[DFT (PBE)] orthorhombic Cl6CoNb (space group #43): V/N = 27.7 Å³ per atom
[r2SCAN meta-GGA] double perovskite Ba2O6OsSc: mass per unit volume = 7.41 g/cm³, E_compound − E_competing phases = -119 meV/atom, cohesion energy = 6.12 eV per atom
[r2SCAN+U+rVV10] monoclinic Cr2GeO6 (space group #4): largest atomic magnetic moment = 1.88 μ_B, saturation magnetization = 0.55 T, magnitude of the spin polarization at the Fermi level = 100 %, E(lowest non-FM order) − E(FM) = 17.8 meV per magnetic atom
[DFT (PBE)] hexagonal FeMoP (space group #189): magnetic moment = 0.13 μB per atom
[DFT (PBEsol)] trigonal Li5S4Tl (space group #164): formation energy = -1.03 eV per atom
[r2SCAN+U] CsCoF3 (space group P63/mmc): mass per unit volume = 4.57 g/cm³, E_compound − E_competing phases = 17 meV/atom
[r2SCAN meta-GGA] cubic CaNi4Sc (space group #216): calculated band gap E_g = 0.00 eV
[r2SCAN+U] LiMnF4 (space group P21/c), element: Li: calculated band gap after complete Li removal = 1.43 eV
[r2SCAN+rVV10] CuPt-ordered AsGa2Sb (space group #160): mass per unit volume = 5.48 g/cm³, E_compound − E_competing phases = 40 meV/atom, cohesion energy = 3.26 eV per atom
[r2SCAN+rVV10] tetragonal Ag2BeI4 (space group #121): mass per unit volume = 5.13 g/cm³, E_compound − E_competing phases = 15 meV/atom, cohesion energy = 2.71 eV per atom
[r2SCAN meta-GGA] MoGeSi (space group I4mm): shear modulus = 173 GPa, elastic modulus = 401 GPa
[r2SCAN meta-GGA] hexagonal BSi2Ti6 (space group #189): bulk modulus B = 158 GPa
[r2SCAN meta-GGA] BaNiCuP2 (space group I-4m2): bulk modulus B = 74 GPa
[r2SCAN+rVV10] orthorhombic Na2O2Pd (space group #71): mass per unit volume = 4.62 g/cm³, E_compound − E_competing phases = -60 meV/atom, cohesion energy = 3.73 eV per atom; vs experiment: Na2O2Pd (orthorhombic): density = 4.6 g/cm³ (X-ray density, X-ray diffraction)
[DFT (PBEsol)] tetragonal O4ScU (space group #141): mass per unit volume = 8.43 g/cm³, total density of states (TDOS) at E_F = 0.97 per eV per atom
[r2SCAN+rVV10] monoclinic AgBr3ClRb (space group #5): mass per unit volume = 4.22 g/cm³, E_compound − E_competing phases = 59 meV/atom, cohesion energy = 2.53 eV per atom
[HSE06 hybrid DFT] trigonal CaCd2In2P4 (space group #164): calculated lowest direct bandgap = 0.23 eV
[r2SCAN0] hexagonal ClLi (space group #186): magnetic moment = 0.00 μB per atom
[r2SCAN+rVV10] orthorhombic BrClI2Nb (space group #47): formation energy = -0.94 eV per atom
[r2SCAN+rVV10] tetragonal Ga2HgTe4 (space group #121): formation energy = -0.17 eV per atom
[r2SCAN meta-GGA] tetragonal Eu2H6LiMg (space group #123): shear modulus = 35.3 GPa, elastic modulus = 85 GPa
[r2SCAN meta-GGA] tetragonal CoFe3HTi4 (space group #107): magnetic moment = 0.24 μB per atom
[r2SCAN meta-GGA] D03 Mg3Y (space group #225): V/N = 24.4 Å³ per atom
[r2SCAN+U] orthorhombic CrO8VW2 (space group #65): largest atomic magnetic moment = 2.47 μ_B, saturation magnetization = 0.63 T
[r2SCAN meta-GGA] Tl2CO3·H2O (space group C2): calculated band gap E_g = 2.97 eV
[Boltzmann equation in PET-MAD, on a structure that the potential relaxed and DFT didn't] orthorhombic LaO3Y, temperature: 300: mean frequency-normalised phonon linewidth at 300 K from MLIP-based Boltzmann transport = 9.7 %
[r2SCAN+rVV10] orthorhombic BiKO6Ti2 (space group #38): V/N = 12.2 Å³ per atom
[r2SCAN meta-GGA] cubic Cs2F6MoNa (space group #225): V/N = 17.2 Å³ per atom
[r2SCAN+rVV10] trigonal Bi4SrTe4 (space group #164): V/N = 35.5 Å³ per atom
[r2SCAN meta-GGA] Al2CO (space group P-6m2): mass per unit volume = 3.26 g/cm³, E_compound − E_competing phases = 148 meV/atom, cohesion energy = 5.77 eV per atom; vs experiment: Al2CO (wurtzite, P63mc): density = 3.09 g/cm³ (X-ray density)
[r2SCAN+U] NaFeNbO4 (space group Cm): calculated band gap E_g = 2.27 eV
[r2SCAN meta-GGA] hexagonal LiRbTe (space group #194): magnetic moment = 0.00 μB per atom